Compound; System; Theory; Remark; Result
substrate-free ZrO2 film with a thickness of 2 cation layers, cut parallel to the (010) plane of the polar Pca21 crystal; polar axis [001], F-substituted surfaces, 2 O per 27 Å² on each face exchanged for 2 F apiece; r²SCAN+rVV10; "not checked against measurements; the film left that phase as it relaxed, and what it became depends on the search"; "slab excess energy over the bulk crystal and isolated HF and H2O at 0 K, divided by the combined area of both faces -1.435 J m⁻²; energy with respect to the bulk monoclinic (P21/c) phase and isolated HF and H2O molecules at 0 K -1166.2 meV per cation; magnitude of the vacuum-level offset between the two faces 0.00 eV"
a free-standing (100) film of 8 cation layers cut from polar orthorhombic (Pca21) Hf0.5Zr0.5O2; polar axis c, Hf and Zr in alternate planes, in-plane lattice relaxed, with areas as cut, bare, faces named by its polarization as cut; one-shot HSE06 on r²SCAN+rVV10 orbitals and geometries; "not checked against measurements; the film left that phase as it relaxed, and what it became depends on the search"; "slab energy in excess of the bulk crystal divided by the total area of both surfaces 1.116 J m⁻²; relative energy ΔE referenced to monoclinic P21/c bulk 288.2 meV per cation"
substrate-free film comprising 2 (111) cation planes of the cubic HfO2 crystal (P-43m); uncovered surfaces; r²SCAN on r²SCAN+rVV10 geometries; "not checked against measurements; the film left that phase as it relaxed, and what it became depends on the search"; "slab energy in excess of the bulk crystal divided by the total area of both surfaces 1.180 J m⁻²; relative energy ΔE referenced to monoclinic P21/c bulk 993.6 meV per cation; magnitude of the vacuum-level offset between the two faces 0.00 eV"